Crystal & Space group & System & Theory & Bond distance r_Cu–Si (bond with the largest elongation, ε_tensile = 0%) [angstrom] & Bond distance r_Cu–Si (bond with the largest elongation, ε_tensile = 1%) [angstrom] & Bond distance r_Cu–Si (bond with the largest elongation, ε_tensile = 2.5%) [angstrom] & Bond distance r_Cu–Si (bond with the largest elongation, ε_tensile = 5%) [angstrom] & Bond distance r_Cu–Si (bond with the largest elongation, ε_tensile = 6.2%) [angstrom] & Bond distance r_Cu–Si (bond with the largest elongation, ε_tensile = 6.9%) [angstrom] \\
\hline
Cu & Fm-3m & ordered alloy with Si on 1 of 16 Cu sites, neutral Cu15Si cell of symmetry Im-3m, in tension along [110], other stresses relaxed & r²SCAN & 2.522 & 2.549 & 2.590 & 2.659 & 2.693 & 2.714 \\